Computed values

Calculations on SrNb2O4 (Pbcm, No. 57) with HSE yield a calculated smallest direct band-gap energy Eg,dir of 2.27 eV, a crystal density of 6.02 g/cm^3 and an energy above the lowest-energy combination of other phases of 22 meV per atom.